DFT results

Sr$_3$Al$_2$As$_4$ (C2/m, no. 12) by AM05 (remark: doubtful: it includes the strain energy of another functional's geometry) => formation energy -0.96 eV/atom
Ti$_2$Pd$_2$Au$_2$InAl (P-4m2, no. 115) by GGA-PBEsol => formation energy -0.56 eV/atom
Ga$_2$B$_2$AsBi$_3$ (C2, no. 5) by PET-OMAD-S (machine-learned potential) => formation energy 0.36 eV/atom
WMoGe4 (C2/m) by GGA-PBEsol => formation energy -0.14 eV/atom